Calculated properties

CdHg₆SeTe₆ (Imm2, no. 44), Tl_Hg center (site 1 of 3), 1-in-12 replacement by r²SCAN → lattice constant a 4.632 Å, b lattice parameter 32.40 Å, lattice constant c 6.539 Å, avg. dopant–NN distance (4 neighbors) 3.000 Å, relative variation of the volume per atom 1.531 %
CaIrAl₄Si₂ (P4/mmm, no. 123), Ni_Si center, 1-in-8 replacement by r²SCAN → lattice constant a 4.134 Å, lattice constant c 8.307 Å, avg. dopant–NN distance (5 neighbors) 2.397 Å, relative variation of the volume per atom -1.129 %
Nb₃Ru₇Ir₂ (P4̄m2, no. 115) by r²SCAN → lattice constant a 3.874 Å, lattice constant c 11.65 Å
KNb₃O₈ (P2₁/m, no. 11) by r²SCAN → lattice constant a 3.797 Å, b lattice parameter 8.956 Å, lattice constant c 10.84 Å
La₂Au₃GaAl₄ (C222, no. 21) by r²SCAN → lattice constant a 6.246 Å, b lattice parameter 6.268 Å, lattice constant c 10.55 Å
Ag₄Al₃ (Fmmm, no. 69) by PBEsol → lattice constant a 4.769 Å, b lattice parameter 4.781 Å, lattice constant c 19.78 Å, ρ_calc 7.548 g/cc, mean distance to the closest neighbouring atom 2.711 Å, mean separation ⟨d⟩ between silver and its 10 closest neighbors 2.794 Å
Si₂CN₄ (Pc, no. 7), Li_Si center, 1-in-8 replacement by r²SCAN → lattice constant a 7.338 Å, b lattice parameter 5.539 Å, lattice constant c 4.967 Å, avg. dopant–NN distance (4 neighbors) 1.952 Å, relative variation of the volume per atom 2.066 %
Pd₅CuAl₆ (P2/m, no. 10) by PBEsol → lattice constant a 4.278 Å, b lattice parameter 6.049 Å, lattice constant c 6.766 Å
Ti₂Ru₃Ir₃Al₄ (Imm2, no. 44) by r²SCAN → lattice constant a 4.245 Å, b lattice parameter 4.269 Å, lattice constant c 18.16 Å
Y₂ScZn (P4mm, no. 99) by r²SCAN → lattice constant a 3.469 Å, lattice constant c 8.641 Å
AgCuHgGeSe₄ (I4̄, no. 82) by r²SCAN → lattice constant a 5.925 Å, lattice constant c 11.31 Å
TiAu₄ (I4/m, no. 87) by r²SCAN → lattice constant a 6.525 Å, lattice constant c 3.981 Å, ρ_calc 16.37 g/cc, mean distance to the closest neighbouring atom 2.809 Å, shortest nearest-neighbor distance 2.800 Å [experiment: a = 6.485, c = 4.002 Å (tI10)]